Calculated properties

1. clean C54-TiSi2(001) slab, surface Ti atom (bonded to 7 Si, and to Cl of the adsorbate; 0.1 Å above the adsorbate-free surface's top heavy atom) beside intact adsorbed AlCl3, surface concentration Γ = 0.64 nm⁻²: r2SCAN+rVV10 (remark: the thin slab distorts; the surface is metastable, as it has a lower form; at best metastable, as a reacted form is lower; a bond of the surface opens) smallest bond length d(Ti–Si) 2.57 Å, d_max(Ti–Si) 2.90 Å, titanium–chlorine bond distance to the adsorbate 2.52 Å